Simulation summary

We ran HSE12 on Bi at the Mg position (4-fold site) in Mg4RbSb3 [R-3m] (on 1 of 16 sublattice sites) and found that its computed width of the largest electronic gap close to EF is 0.735 eV, its computed electronic gap between occupied and empty levels is 0.000 eV, its net spin magnetisation per cell is 1 μB and its largest on-site spin moment is 0.224 μB.
When a (110)-oriented film of CoIr2 (~9 Å thick ({100} of the parent cubic lattice)) is calculated with r²SCAN, the near-Fermi-level density of states (DOS, window half-width ≈ 0.2 eV) is 1.301 states/eV per atom, the spin polarization P close to the Fermi level is -2.18 % and the largest on-site spin moment is 2.080 μB.